DFT results

* Zr₃PtNiZnAl₃ (P6̄, no. 174): mBEEF density of states within about 0.2 eV of the Fermi energy 0.421 states/eV per atom
* Pb₂Cd₃SeTe₄ (I4mm, no. 107): PBEsol density of states within about 0.2 eV of the Fermi energy 0.232 states/eV per atom
* BaAg2MnS4 (I222), +2.25% shear strain between [001] and [100]: OFR2 density of states within about 0.2 eV of the Fermi energy 0.367 states/eV per atom, spin polarisation of the electronic states near the Fermi level 83.40 %, largest on-site spin moment 2.995 μB
* CaSrV₂O₆ (I4̄2m, no. 121), at 4 GPa: BEEF-vdW density of states within about 0.2 eV of the Fermi energy 0.367 states/eV per atom
* Hf₂S (dihafnium sulfide) (P6₃/mmc, no. 194), +0.75% shear strain between [0001] and [11-20]: HSE06 density of states within about 0.2 eV of the Fermi energy 0.334 states/eV per atom, energy relative to the unstrained structure 0.380 meV atom⁻¹, σ_shear 0.838 GPa
* Co₂Ag₃Cu₂ (C2/m, no. 12): PBEsol density of states within about 0.2 eV of the Fermi energy 0.978 states/eV per atom, spin polarisation of the electronic states near the Fermi level -69.78 %, largest on-site spin moment 1.627 μB
* YbAu₂ (P6/mmm, no. 191): PBEsol density of states within about 0.2 eV of the Fermi energy 0.258 states/eV per atom, mean magnitude of the group velocity on the Fermi surface 9.396 10⁵ m/s, G_VRH 18.24 GPa, Young's modulus E in the Hill approximation 50.81 GPa, c11 160.8 GPa, c12 141.5 GPa
* Hf₆Al₂O (P3̄m1, no. 164): PBEsol+SOC density of states within about 0.2 eV of the Fermi energy 0.944 states/eV per atom
* Co₃PtAl₄ (Pmmm, no. 47): r2SCAN-L density of states within about 0.2 eV of the Fermi energy 0.443 states/eV per atom
* ordered In₀.₅Ga₀.₅As (R3̄m, no. 166), +0.75% biaxial strain in the (11-20) plane: PBEsol density of states within about 0.2 eV of the Fermi energy 0.539 states/eV per atom, mean magnitude of the group velocity on the Fermi surface 7.868 10⁵ m/s
* HfZrTiSe₆ (P312, no. 149): rev-vdW-DF2 density of states within about 0.2 eV of the Fermi energy 0.173 states/eV per atom
* Nb₂NiBi (P2₁/m, no. 11), +1% biaxial strain in the (010) plane: r2SCAN+SOC density of states within about 0.2 eV of the Fermi energy 0.827 states/eV per atom, energy relative to the unstrained structure 1.292 meV atom⁻¹, direction-averaged in-plane stress σ_ip (positive for tension) 0.987 GPa
* Nb2Ga3 (Cmcm): PBEsol density of states within about 0.2 eV of the Fermi energy 0.459 states/eV per atom
* AuCd-type NbPt, +4.5% shear strain between [001] and [100]: mBEEF density of states within about 0.2 eV of the Fermi energy 0.842 states/eV per atom, mean magnitude of the group velocity on the Fermi surface 3.952 10⁵ m/s
* Hf₅Fe₄Al (P4/mmm, no. 123): HSE06 density of states within about 0.2 eV of the Fermi energy 0.286 states/eV per atom, largest on-site spin moment 1.664 μB
* Ni₂CuSn (Amm2, no. 38), on the lattice of Ni2AgSn: r2SCAN density of states within about 0.2 eV of the Fermi energy 0.691 states/eV per atom